{"compound": "silicon (100) surface, initially bare with p(2×2) buckled dimers, with 10.2 × 10¹⁴ N atoms/cm² adsorbed", "system": "periodic surface cell, 1.18 nm² in area", "method": "r²SCAN+rVV10", "remark": "a rebuilt layer, which a real surface needn't reach", "mean net atomic charge (Bader) before modification, surface Si that gains 2 added N neighbors [e]": -0.01, "avg. Si-Si back bond length, surface before modification, intact bonds, surface Si with 2 added N [Å]": 2.355, "avg. Si-Si back bond length, modified surface, intact bonds, surface Si with 2 added N [Å]": 2.357}
{"compound": "initially bare rutile GeO2(110), after replacing 8.4 O per nm² by 2 F each", "system": "1.07 nm² cell", "method": "r²SCAN+rVV10", "remark": "sensitive to the slab's thickness", "pre-modification mean Bader charge, lifted surface Ge bonded to 3 added F [e]": 2.56, "⟨q_Bader⟩ after modification, lifted surface Ge bonded to 3 added F [e]": 2.69}
{"compound": "GaN(10-10) slab, initially bare, with H surface coverage of 8.1 atoms per square nanometre", "system": "periodic surface cell, 0.99 nm² in area", "method": "r²SCAN+rVV10", "mean net atomic charge (Bader) before modification, surface N that gains 1 added H neighbors [e]": -1.59, "q_N from Bader analysis, averaged over surface N with 1 bonded added H, after modification [e]": -1.49, "⟨d(N–Ga)⟩ of the intact back bonds before modification for surface N bonded to 1 of the added H atoms [Å]": 1.858, "mean N–Ga back-bond length after modification, intact back bonds of surface N bonded to 1 added H [Å]": 1.951}
{"compound": "(001) surface of monoclinic WO3, bare at first, then loaded with 5.5 HF per nm²", "system": "periodic surface cell, 1.08 nm² in area", "method": "r²SCAN+rVV10", "mean net atomic charge (Bader) before modification, surface W that gains 1 added F neighbors [e]": 3.12, "q_W from Bader analysis, averaged over surface W with 1 bonded added F, after modification [e]": 3.22, "⟨d(W–O)⟩ of the intact back bonds before modification for surface W bonded to 1 of the added F atoms [Å]": 1.903, "mean W–O back-bond length after modification, intact back bonds of surface W bonded to 1 added F [Å]": 1.898}